According to PET-MAD-S 1.6 (machine-learned potential), Ti4WRu3 [P4/mmm] has an E_form of -0.64 eV/atom.

According to r2SCAN meta-GGA, MnPd2Ge [Cmcm] has a magnetic moment of 1.09 μ_B/atom. Experimentally, MnPd2Ge (Fm-3m) has a saturation moment per atom of 0.8 μB.

At the r2SCAN meta-GGA level, WBO4 [I-4] (remark: doubtful) shows an a-axis length of 5.526 Å.

According to MACE-MPA-0 (machine-learned potential), Co2TeSeS2 [Pm] (superlattice, 1/1 stacking) has a V/N of 16.5 A^3/atom.

According to r2SCAN meta-GGA, TiMoCN [P-3m1] has a magnetic moment of 0.24 μ_B/atom.

According to PET-MAD-S 1.6 (machine-learned potential), BaSrHgSn [P4/mmm] (superlattice, 1/1 stacking) has a modulus of rigidity (Hill average) of 27.80 GPa, a Young's modulus E in the Hill approximation of 66.50 GPa, an elastic stiffness coefficient c11 of 80.43 GPa, an elastic stiffness coefficient c12 of 14.54 GPa, an elastic stiffness coefficient c13 of 15.63 GPa and an elastic stiffness coefficient c33 of 75.75 GPa.

At the DFT (PBEsol) level, Sc6In2CN [P4/mmm] (superlattice, 2/2 stacking) shows a density of states within about 0.4 eV of the Fermi energy of 0.365 states/eV per atom.

At the GFN1-xTB (tight binding) level, InGaAs2 [P3m1] (2 + 2 superlattice) shows a modulus of rigidity (Hill average) of 17.04 GPa, a Young's modulus E in the Hill approximation of 46.56 GPa, a Hill-averaged Poisson ratio of 0.366, a HV (empirical estimate) of 2.573 GPa, a polycrystalline longitudinal elastic wave velocity vl of 3.827 km/s and a transverse wave speed cT in a polycrystalline solid of 1.760 km/s.